Simulation summary

Q: What does HSE06 hybrid DFT give for Mg2GaSbN4 (space group Pmn21)?
A: The calculated band gap is 2.68 eV.

Task: estimate the r2SCAN meta-GGA result for TaGa₃Hg₈Cu₄S₁₆ (space group I-4, No. 82).
Answer: calculated band gap 0.00 eV

Task: estimate the G0W0 with spin-orbit coupling result for mercury cadmium sulfide (HgCd₄S₅) (space group R3m, No. 160).
Answer: calculated band gap 1.60 eV

Q: What does G0W0 with spin-orbit coupling give for KAsSe2 (space group Cc)?
A: The calculated band gap is 2.76 eV.